Calculated properties

r2SCAN predicts that hexagonal Ti6Bi2As (P-62m) has a density of states at the Fermi level with spin-orbit coupling of 0.85 per eV per atom.